Calculated properties

| Formula | Case | Theory | Remark | Core-level Pt 4f7/2 binding energy (from the Fermi level, calibrated to one measured line) [eV] | Core-level Pt 4f7/2 binding-energy shift (relative to the substrate's own line) [eV] |
|---|---|---|---|---|---|
| bare Pt(111) | surface Pt atom (bonded to 9 Pt, and to Ru of the adsorbate; 0.1 Å above the adsorbate-free surface's top heavy atom) beside the adsorbed product of the step RuO4 → RuO3* + O*, coverage 0.94 per nm² | PBEsol ΔSCF on r²SCAN+rVV10 geometries | its lab check passed, but had no case like this; the program warned about the relaxation's electronic state; the product may have lower forms | 71.12 | 0.06 |